Calculated properties

Compound  Symmetry  System  Theory  Remark  Result  experimental value
AgFeO₄Pd₂  C2/m  (001) plane strained biaxially by -3%, remaining dimensions unchanged  PBEsol  -  density of states within about 0.2 eV of the Fermi level 0.591 states/eV per atom; spin polarisation near the Fermi level -21.09 %; largest spin moment on one atom 1.515 μB; mean in-plane stress, positive in tension -14.36 GPa  -
ordered Sn₀.₅Si₀.₅Sb  P4/mmm  -  PBE  -  density of states within about 0.2 eV of the Fermi level 0.554 states/eV per atom  -
Bi₂Ni₃Sn₂  C2/m  -  PBEsol  -  density of states within about 0.2 eV of the Fermi level 0.460 states/eV per atom  -
NiAs-type molybdenum mononitride  -  -2.4% uniaxial strain parallel to [0001]  PBEsol  -  density of states within about 0.2 eV of the Fermi level 0.437 states/eV per atom; mean Fermi velocity 7.129 10⁵ m/s; energy relative to the unstrained cell 12.61 meV/atom; uniaxial stress, positive in tension -17.40 GPa  -
ordered Zr₀.₂₅Hf₀.₇₅Si  Pm  -  PBE  -  density of states within about 0.2 eV of the Fermi level 0.243 states/eV per atom  -
BrMn₂N  R3̄m  -  r²SCAN  not the ground state  density of states within about 0.2 eV of the Fermi level 0.266 states/eV per atom; mean Fermi velocity 2.373 10⁵ m/s; spin polarisation near the Fermi level -16.20 %; largest spin moment on one atom 4.161 μB  -
InLaN₂  P4/mmm  at p = 3 GPa  PBEsol  -  density of states within about 0.2 eV of the Fermi level 0.328 states/eV per atom; mean Fermi velocity 3.090 10⁵ m/s  -
AuPdSn₂  P3̄m1  -  PBE  -  density of states within about 0.2 eV of the Fermi level 0.379 states/eV per atom; mean Fermi velocity 8.956 10⁵ m/s  -
ordered Al₀.₅Ga₀.₅  P4/mmm  at p = 4 GPa  PBEsol  doubtful  density of states within about 0.2 eV of the Fermi level 0.373 states/eV per atom  -
WMoCuAl5  P4/mmm  +0.75% shear strain between [110] and [001]  PBEsol  -  density of states within about 0.2 eV of the Fermi level 0.118 states/eV per atom; energy relative to the unstrained cell 0.280 meV/atom; shear stress 0.836 GPa  -
PtZnSi  F-43m  on the lattice of PtCdSi  rVV10  -  density of states within about 0.2 eV of the Fermi level 0.486 states/eV per atom; mean Fermi velocity 8.339 10⁵ m/s  -
C₂HfMo  P4/mmm  -  PBEsol  -  density of states within about 0.2 eV of the Fermi level 0.395 states/eV per atom; mean Fermi velocity 6.726 10⁵ m/s; shear modulus (Hill average) 197.5 GPa; Young's modulus (Hill average) 486.6 GPa; elastic constant C11 538.7 GPa; elastic constant C12 246.5 GPa  -
AlMg  Fd3̄m  -  WC  doubtful  density of states within about 0.2 eV of the Fermi level 0.422 states/eV per atom  -
CeCo₄Si₄Y  C2/m  (001) plane strained biaxially by +2%, remaining dimensions unchanged  LDA  doubtful  density of states within about 0.2 eV of the Fermi level 0.936 states/eV per atom  -
O₄SiW  F4̄3m  -  RPBE  -  density of states within about 0.2 eV of the Fermi level 0.900 states/eV per atom  -
FeAs  P63/mmc  on the lattice of FeSb  PBEsol  -  density of states within about 0.2 eV of the Fermi level 1.233 states/eV per atom; mean Fermi velocity 2.553 10⁵ m/s; spin polarisation near the Fermi level -47.11 %; largest spin moment on one atom 2.127 μB  unstrained FeAs (MnP type, Pnma): ordered moment 0.5 μB (for Fe, double-helical spin order)
MoSeTe₃Ti  -  nanosheet, at the lattice parameters of WMoSeTe₃  PBEsol  -  density of states within about 0.2 eV of the Fermi level 0.733 states/eV per atom  -
Se₄SnW  P2/m  -  PBEsol  -  density of states within about 0.2 eV of the Fermi level 0.396 states/eV per atom  -
GaO₃Ti  Pm3̄m  -  LDA  -  density of states within about 0.2 eV of the Fermi level 0.389 states/eV per atom  -
cobalt monosilicide (CoSi)  Fm3̄m  -  r²SCAN  -  density of states within about 0.2 eV of the Fermi level 0.651 states/eV per atom  -
VNbO4  Cmmm  -  LAK  -  density of states within about 0.2 eV of the Fermi level 0.359 states/eV per atom; spin polarisation near the Fermi level 93.48 %; largest spin moment on one atom 1.735 μB  -
AlAs₃Ni₄  P6̄m2  -1.5% [0001] uniaxial strain, lateral dimensions fixed  PBE  -  density of states within about 0.2 eV of the Fermi level 0.537 states/eV per atom  -
AlBaGe  P6̄m2  +2.25% equibiaxial strain in (0001)  r²SCAN  -  density of states within about 0.2 eV of the Fermi level 0.490 states/eV per atom; mean Fermi velocity 4.953 10⁵ m/s; energy relative to the unstrained cell 10.15 meV/atom; mean in-plane stress, positive in tension 2.517 GPa  -
MgC6  P6/mmm  -  PBE  -  density of states within about 0.2 eV of the Fermi level 0.086 states/eV per atom  -